Calculated properties

Task: estimate the r²SCAN result for Al2S2Se [#44].
Answer: heat of formation -1.2 eV/atom

Task: estimate the rVV10 result for HfSe3TeV [#156].
Answer: compression modulus 36 GPa

Q: What does r²SCAN give for CaMg3Te4 [Pm-3m]?
A: The hole effective mass (harmonic mean over directions) is 0.312 m0, the arithmetic mean of the Voigt and Reuss shear moduli is 30.69 GPa, the Young's modulus (Voigt–Reuss–Hill average) is 75.53 GPa, the frequency of the highest optical mode at Γ in the computed cell is 223.0 cm^-1, the formation energy referenced to the Fm-3m phases of CaTe and MgTe is 45.44 meV/atom and the Hill-averaged Poisson ratio is 0.231.

Q: What does MACE-MPA-0 (machine-learned potential) give for CsNaO4Os [#82]?
A: The frequency of the lowest Γ-point optical mode (negative values denote imaginary frequencies) is 65.06 cm^-1.

Q: What does r²SCAN give for GeSiSn [#164] (biaxial ε∥ = +1.5%, (0001) plane)?
A: The average volume per atom is 26 A^3/atom.

Q: What does GGA-PBEsol give for Ti3Ge5As [C2]?
A: The frequency of the lowest Γ-point optical mode (negative values denote imaginary frequencies) is 103.7 cm^-1.

Task: estimate the GGA-PBEsol result for Cu2InMg3 [#123] (biaxial ε∥ = -0.75%, (001) plane) (remark: doubtful: the k-mesh, or the interpolation on it, may be too coarse; without LO-TO splitting).
Answer: ω_max(Γ) 263 cm^-1

Task: estimate the HSE result for inverse perovskite Ca3OSn (biaxial ε∥ = +0.75%, (110) plane).
Answer: theoretical energy band gap 0.4 eV